First-principles data

CuAu-type InGaAs2, complex formed by a substitutional silicon impurity at the gallium site and a substitutional zinc impurity at the gallium site, In and Ga in alternate (001) planes (the real alloy is mostly random), charge 0 | r²SCAN (remark: such values missed their lab check; one k-point can split like atoms by about 0.3 eV) | initial-state ΔBE(As 3d) vs. defect-free crystal (single atom at r = 1.3 Å from defect center) 0.04 eV | initial-state As 3d core-level binding energy shift relative to the pristine crystal, averaged over 2 atoms at 3.2 Å from the defect center (lower value of 2 inequivalent site types at that distance) -0.29 eV | initial-state As 3d core-level binding energy shift relative to the pristine crystal, averaged over 2 atoms at 3.2 Å from the defect center (higher value of 2 inequivalent site types at that distance) 0.30 eV | initial-state As 3d BE shift vs. pristine bulk (one atom at 4.3 Å from the defect center, lower-valued of 2 distinct environments there) -0.31 eV | initial-state chemical shift of the arsenic 3d binding energy, referenced to the perfect lattice, for the atom with the higher value of 2 distinct kinds lying 4.3 Å from the centre of the defect 0.34 eV